{"compound": "GaInW₂O₈", "space_group": "#44", "method": "rVV10", "remark": "doubtful: a missing or small moment may come from starting with too little spin, or none", "electronic density of states near the Fermi level (within about 0.4 eV) [states/eV per atom]": 0.449}
{"compound": "GaMoHf", "space_group": "#129", "method": "DFT (LDA)", "electronic density of states near the Fermi level (within about 0.4 eV) [states/eV per atom]": 0.447}
{"compound": "Zr₂VSe₆", "space_group": "#162", "method": "DFT-r2SCAN", "electronic density of states near the Fermi level (within about 0.4 eV) [states/eV per atom]": 0.386, "spin polarization ratio near the Fermi energy [%]": 69.72, "largest local magnetic moment (spin contribution) [μ_B]": 1.480}
{"compound": "ZrGe2", "space_group": "P21/m", "method": "vdW-DF-cx", "electronic density of states near the Fermi level (within about 0.4 eV) [states/eV per atom]": 0.298}
{"compound": "Pd₂CuV", "space_group": "#22", "method": "optB86b-vdW", "electronic density of states near the Fermi level (within about 0.4 eV) [states/eV per atom]": 0.899, "spin polarization ratio near the Fermi energy [%]": 49.46, "largest local magnetic moment (spin contribution) [μ_B]": 1.087}
{"compound": "L12 Pd₃Cr", "system": "-1.5% strain along [001], no Poisson relaxation", "method": "MS0", "electronic density of states near the Fermi level (within about 0.4 eV) [states/eV per atom]": 1.021, "largest local magnetic moment (spin contribution) [μ_B]": 3.318, "strain energy [meV/atom]": 2.362, "σ (uniaxial, tension positive) [GPa]": -3.725}
{"compound": "HfTeSe", "space_group": "#12", "method": "MS2", "electronic density of states near the Fermi level (within about 0.4 eV) [states/eV per atom]": 0.155}
{"compound": "cubic NiSrO₃", "method": "DFT-r2SCAN", "electronic density of states near the Fermi level (within about 0.4 eV) [states/eV per atom]": 0.863, "largest local magnetic moment (spin contribution) [μ_B]": 0.773}
{"compound": "Fe6Co3SiGe2", "space_group": "C2/m", "method": "DFT (LDA)", "electronic density of states near the Fermi level (within about 0.4 eV) [states/eV per atom]": 1.178, "spin polarization ratio near the Fermi energy [%]": -54.28, "largest local magnetic moment (spin contribution) [μ_B]": 2.193}
{"compound": "Sn₂TiZr₂Hf₃", "space_group": "#69", "method": "DFT-PBEsol", "electronic density of states near the Fermi level (within about 0.4 eV) [states/eV per atom]": 1.164, "G_H [GPa]": 41.21, "E_VRH [GPa]": 110.5, "highest zone-center phonon frequency of the computed cell [cm^-1]": 192.4, "ΔE_mix vs. I4/mmm Zr₅TiSn₂ and I4/mmm Hf₅TiSn₂ [meV/atom]": 1.341, "polycrystalline Poisson's ratio ν (Hill average)": 0.340}
{"compound": "Au2MnGeSe4", "space_group": "I-42m", "method": "DFT-PBEsol", "electronic density of states near the Fermi level (within about 0.4 eV) [states/eV per atom]": 0.322, "spin polarization ratio near the Fermi energy [%]": 13.79, "highest zone-center phonon frequency of the computed cell [cm^-1]": 231.5, "largest local magnetic moment (spin contribution) [μ_B]": 3.964}
{"compound": "Mo₂SrSi₂C", "space_group": "#123", "method": "rev-vdW-DF2", "electronic density of states near the Fermi level (within about 0.4 eV) [states/eV per atom]": 0.476}
{"compound": "Zn₄Ag₂Au₄SrBa", "space_group": "#12", "method": "DFT (LDA)", "electronic density of states near the Fermi level (within about 0.4 eV) [states/eV per atom]": 0.373}
{"compound": "W2S3Se", "space_group": "Imm2", "method": "DFT-HSE06", "electronic density of states near the Fermi level (within about 0.4 eV) [states/eV per atom]": 0.215}
{"compound": "LiCo2Ge", "space_group": "I4/mmm", "method": "DFT-r2SCAN", "electronic density of states near the Fermi level (within about 0.4 eV) [states/eV per atom]": 0.616}
{"compound": "WMo₃C₄", "space_group": "#8", "method": "DFT-r2SCAN", "electronic density of states near the Fermi level (within about 0.4 eV) [states/eV per atom]": 0.464, "G_H [GPa]": 82.79, "E_VRH [GPa]": 216.5, "highest zone-center phonon frequency of the computed cell [cm^-1]": 650.5, "ΔE_mix vs. Cmcm WC and Cmcm MoC [meV/atom]": -4.487, "polycrystalline Poisson's ratio ν (Hill average)": 0.308}
{"compound": "Ga₄Mo₂Ti₅Hf", "space_group": "#12", "method": "optB88-vdW", "electronic density of states near the Fermi level (within about 0.4 eV) [states/eV per atom]": 0.620}
{"compound": "Ti6Mn3TlIn2", "space_group": "Cmmm", "method": "BEEF-vdW", "electronic density of states near the Fermi level (within about 0.4 eV) [states/eV per atom]": 0.686, "ΔE_mix vs. P4/mmm Ti₂MnIn and P4/mmm Ti₂MnTl [meV/atom]": 1.540}
{"compound": "Cd₂TlPd₆Pt₃", "space_group": "#12", "method": "optB88-vdW", "electronic density of states near the Fermi level (within about 0.4 eV) [states/eV per atom]": 0.822}
{"compound": "TiPbSe₃", "space_group": "#2", "method": "DFT-PBEsol", "electronic density of states near the Fermi level (within about 0.4 eV) [states/eV per atom]": 0.313, "G_H [GPa]": 14.11, "E_VRH [GPa]": 37.46, "highest zone-center phonon frequency of the computed cell [cm^-1]": 333.6, "polycrystalline Poisson's ratio ν (Hill average)": 0.328, "v_L (polycrystal) [km s⁻¹]": 2.849}
{"compound": "Zn₂AuNb", "space_group": "#65", "method": "DFT (LDA)", "electronic density of states near the Fermi level (within about 0.4 eV) [states/eV per atom]": 0.415}
{"compound": "Cr₂LaGe₂C", "space_group": "#123", "method": "MN15-L", "electronic density of states near the Fermi level (within about 0.4 eV) [states/eV per atom]": 0.502, "spin polarization ratio near the Fermi energy [%]": 64.61, "largest local magnetic moment (spin contribution) [μ_B]": 2.783}
{"compound": "Co₂LuLaSi₂", "space_group": "#74", "system": "+2.4% strain along [100], no Poisson relaxation", "method": "TM", "electronic density of states near the Fermi level (within about 0.4 eV) [states/eV per atom]": 0.608}
{"compound": "V₄Zr₃HfGe₄", "space_group": "#107", "method": "vdW-DF2", "electronic density of states near the Fermi level (within about 0.4 eV) [states/eV per atom]": 0.561, "ΔE_mix vs. P4/nmm HfVGe and P4/nmm ZrVGe [meV/atom]": 0.472}
{"compound": "AlAuAg₃", "space_group": "#8", "method": "DFT-PBEsol", "electronic density of states near the Fermi level (within about 0.4 eV) [states/eV per atom]": 0.278, "highest zone-center phonon frequency of the computed cell [cm^-1]": 270.7, "ΔE_mix vs. I4/m Au₄Al and I4/m Ag₄Al [meV/atom]": -24.09}
{"compound": "MoSe₃", "space_group": "#74", "method": "HSEsol", "electronic density of states near the Fermi level (within about 0.4 eV) [states/eV per atom]": 0.512, "highest zone-center phonon frequency of the computed cell [cm^-1]": 289.7}
{"compound": "Nb₄C₂SeSTe₂", "space_group": "#8", "method": "DFT (LDA)", "electronic density of states near the Fermi level (within about 0.4 eV) [states/eV per atom]": 0.282}
{"compound": "AlNi₂Ti", "space_group": "#139", "method": "optB86b-vdW", "electronic density of states near the Fermi level (within about 0.4 eV) [states/eV per atom]": 0.780}
{"compound": "MgGeSe₃", "space_group": "#148", "method": "DFT-PBEsol", "electronic density of states near the Fermi level (within about 0.4 eV) [states/eV per atom]": 0.247}
{"compound": "Al₂ZrSr₂BaO₉", "space_group": "#164", "method": "DFT-r2SCAN", "electronic density of states near the Fermi level (within about 0.4 eV) [states/eV per atom]": 0.619, "highest zone-center phonon frequency of the computed cell [cm^-1]": 774.8, "ΔE_mix vs. P-3m1 Sr₃ZrAl₂O₉ and P-3m1 Ba₃ZrAl₂O₉ [meV/atom]": 9.040}
{"compound": "ZrTi₃Hf₂N₆", "space_group": "#164", "method": "DFT-PBEsol", "electronic density of states near the Fermi level (within about 0.4 eV) [states/eV per atom]": 0.380, "G_H [GPa]": 179.6, "E_VRH [GPa]": 443.3, "C11 [GPa]": 497.4, "C12 [GPa]": 142.2, "C13 [GPa]": 187.6}
{"compound": "In₂CdCo₆Sc₃", "space_group": "#12", "method": "DFT-PBEsol", "electronic density of states near the Fermi level (within about 0.4 eV) [states/eV per atom]": 0.930, "G_H [GPa]": 64.04, "E_VRH [GPa]": 167.5, "highest zone-center phonon frequency of the computed cell [cm^-1]": 267.5, "ΔE_mix vs. P4/mmm ScCo₂In and P4/mmm ScCo₂Cd [meV/atom]": -3.766, "polycrystalline Poisson's ratio ν (Hill average)": 0.307}